## Hg4TeSeS2 (I-42m)
r2SCAN+rVV10 results
light transmittance τv of a layer of thickness 10 nm under daylight illumination: 47 %
−ε1/ε2 at 633 nm: 0.00
R(633 nm): 32 %
reflectance difference between polarizations at 633 nm: 1 points

## Tl3InTe4 (I-42m)
HSE06 results
calculated minimum direct band gap: 0.84 eV

## MgSnTeO6 (P312)
r2SCAN results
E_form: -1.76 eV per atom

## HfTa2Nb5 (Cmmm)
r2SCAN results
volume: 18.5 Å³/atom

## BaBi8O (P-3m1)
r2SCAN, intrinsic part, bands filled at 300 K results
spin Hall conductivity (r2SCAN): 499 ħ/e S/cm
SHC for spin along the spin-current direction (r2SCAN): 269 ħ/e S/cm

## Na2TiMoO6 (R3)
r2SCAN results
calculated VBM–CBM gap: 2.50 eV

## BeGa2O4 (R-3), temperature: 300
r2SCAN results
c-axis lattice thermal conductivity at 300 K from the Boltzmann transport equation with r2SCAN: 19.45 W/(m·K)
phonon thermal conductivity divided by linear expansion coefficient at 300 K from r2SCAN: 9.71 MW/m

## ThCu2Si2 (I4/mmm), (103) surface
r2SCAN results
surface formation energy: 1.29 J/m²

## Sc5B4N3 (P-3m1), spin-orbit: if heavy
r2SCAN results
phonon-limited resistivity along the most conductive direction at 300 K: 16.03 μΩ cm
resistivity anisotropy ρ_max/ρ_min: 3.26
r2SCAN Ziman electron-phonon resistivity at 77 K, SOC-corrected where applicable: 0.60 μΩ cm
temperature coefficient of the phonon-limited resistivity at 300 K (r2SCAN, with any spin-orbit correction): 0.539 % per K
Drude momentum relaxation time of electrons at 300 K in r2SCAN, with any spin-orbit coupling correction included: 21.6 fs
Drude plasma energy at the r2SCAN level, with any correction for the spin-orbit interaction: 3.29 eV

## Tl2SeS (Fmmm), temperature: 600, bands: hse06, carriers: holes, doping: 19
strained cells' stresses (r2SCAN+rVV10) results
longitudinal elastic stiffness given to AMSET: 52 GPa

## NaAlSb4 (Pnma)
r2SCAN+rVV10 results
E_form: -0.21 eV per atom

## ZnAlAsSe (P3m1)
r2SCAN+rVV10 results
bulk modulus: 72 GPa

## LiLa2O2(AsO4) (C2)
r2SCAN results
net magnetization: 0.00 μ_B/atom

## SmTm9Bi2Pt2Sn7Ge2SiO42 (C2/m)
r2SCAN, at 300 K with vibrations results
r2SCAN volume at 300 K including vibrational effects: 12.19 Å³/atom

## AgSi2P3 (Imm2), (100) face
r2SCAN+rVV10 results
surface formation energy: 0.86 J/m²

## Li2Ba4SrGa2P4H2S2 (P21/c)
r2SCAN results
density: 3.94 g/cc
decomposition energy ΔEd (compound minus competing phases): 39 meV/atom
cohesive energy (E_coh): 3.75 eV per atom

## Mg2SeS (Pna21)
r2SCAN results
E_form: -1.56 eV per atom

## NaNi4O5 (P-1)
r2SCAN results
shear modulus μ: 92 GPa
Young modulus: 235 GPa

## K5CaNi6O12 (P1)
r2SCAN+U results
remark: the magnetic order is undecided
net magnetization: 0.04 μ_B/atom

## Sc4InSe6 (Cmcm)
r2SCAN results
net magnetization: 0.00 μ_B/atom

## TiW2Tc (F-43m)
r2SCAN results
bulk modulus: 269 GPa

## Sc3Zr4Tc16Zn (P3m1)
PBEsol results
density: 9.02 g/cc
decomposition energy ΔEd (compound minus competing phases): 36 meV/atom
density of states at the Fermi level: 1.10 per eV per atom

## LaBO3 (Cmcm)
r2SCAN results
bulk modulus: 115 GPa

## ScVB4 (P6/mmm), spin-orbit: if heavy
r2SCAN results
r2SCAN resistivity of a square wire of width 8 nm at 300 K, including any spin-orbit correction: 23.5 μΩ cm

## CuBe2GaTe4 (I-42m)
r2SCAN results
density: 5.51 g/cc
decomposition energy ΔEd (compound minus competing phases): 19 meV/atom
cohesive energy (E_coh): 3.31 eV per atom

## Ta5N6 (P63/mcm)
r2SCAN results
shear modulus μ: 181 GPa
Young modulus: 453 GPa

## LiTiPtGa (P63mc)
HSE06 results
calculated VBM–CBM gap: 0.00 eV

## Co2Si (Fm-3m)
r2SCAN results
density: 6.77 g/cc
decomposition energy ΔEd (compound minus competing phases): 296 meV/atom
cohesive energy (E_coh): 4.71 eV per atom
density of states at the Fermi level: 0.98 per eV per atom
observed: Co2Si (C37, Pnma): density 7.28 g/cm³

## Sc5GeTe4 (I4/m), (110) face
r2SCAN results
E_vac − EF: 3.29 eV

## Nd4Ti3O12 (R-3)
r2SCAN results
shear modulus μ: 88 GPa
Young modulus: 227 GPa

## LuGa2Al (Cmcm), (001) surface
r2SCAN results
E_vac − EF: 4.26 eV

## GaO (P42/m)
r2SCAN results
shear modulus μ: 31 GPa
Young modulus: 83 GPa